Computed values

m-hafnium oxide, Rh on the Hf site ($\mathrm{Rh_{Hf}}$), M$_{tot}$ = 1 μ_B at q = -2, M$_{tot}$ = 0 μ_B at q = -3, metastable state at q = -2 by DD-r2SCAN → (2-/3-) charge transition level above the VBM 4.78 eV, (2-/3-) charge transition level below the CBM 1.80 eV